{"compound": "amorphous InGaZnO4 (cooled at 3 K/ps)", "system": "O atom (bonded to 1 In, 1 Ga and 1 Zn; to 1 In, 1 Ga and 2 Zn without the defect; 2.45 Å from the defect) at an O vacancy holding two H (charge +2; as one H on metal and a hydroxyl; the missing O was bonded to 1 In, 1 Ga and 1 Zn; nearest metals In at 2.0 Å, Ga at 2.0 Å, Zn at 2.5 Å, Zn at 2.9 Å and Ga at 2.9 Å)", "method": "r²SCAN", "remark": "not checked against measurements; a learned potential made the glass; without the cell's charged background, about 0.2 eV higher per unit of positive charge; with the core hole its sign may differ", "initial-state O 1s core-level shift (CLS) from the mean O binding energy in the defect-free film [eV]": 0.64, "initial-state O 1s core-level binding energy shift relative to the same atom in the defect-free structure [eV]": 0.34}